Formula; Space group; System; Theory; Remark; Result
GaZnPS; P3m1, no. 156; -; HSE06 with spin-orbit coupling where it matters, at 300 K; -; n-type DOS effective mass md* at the HSE06 level 2.23 m_e
Hf3O2S4; C2/m; carriers: electrons; HSE06 with spin-orbit coupling where it matters, at 300 K; -; n-type DOS effective mass md* at the HSE06 level 2.21 m_e
GaTmF6; Fm-3m, no. 225; -; HSE06 with spin-orbit coupling where it matters, at 300 K; without spin-orbit coupling; n-type DOS effective mass md* at the HSE06 level 0.57 m_e
HgNa2SiO4; I-4, no. 82; -; HSE06; -; "n-type DOS effective mass md* at the HSE06 level 0.48 m_e; electron Fermi-surface complexity factor calculated with the HSE06 hybrid functional 1; effective mass m* of electrons along the axis of smallest mass from the HSE06 hybrid functional 0.45 m_e; maximum eigenvalue of the electron effective mass tensor at the HSE06 level 0.50 m_e; assured electron Fermi-surface complexity factor Nv*K* at the HSE06 level 1; assured electron density-of-states effective mass (HSE06) 0.48 m_e"